Computed values

## WAlO<sub>4</sub>(110) (No. 12), slab thickness = 14.5 Å
HSE03 results
remark: doubtful: it includes the strain energy of another functional's geometry
surface formation energy: 1.51 J/m2

## Cu<sub>2</sub>Ge (No. 129)
BLYP results
computed energy gap: 0.00 eV

## AuAg<sub>4</sub>In<sub>7</sub> (No. 38), neutral Ag-site vacancy, 24-atom supercell, referenced to the pure elements
rev-vdW-DF2 results
remark: doubtful: it includes the strain energy of another functional's geometry
E<sub>f</sub>: 0.29 eV

## CdHg3Se2Te2 (R3m), neutral Hg vacancy (next to 1 Se and 3 Te), 32-atom cell, from the pure elements
r2SCAN+D3(BJ) results
remark: doubtful: it includes the strain energy of another functional's geometry
E<sub>f</sub>: 1.44 eV